Simulation summary

DFT-LDA gives NiMoSi (F-43m, cubic) (remark: doubtful) a formation energy of -0.02 eV/atom.
revPBE gives an isolated sheet of VWS4 a work function of 5.76 eV.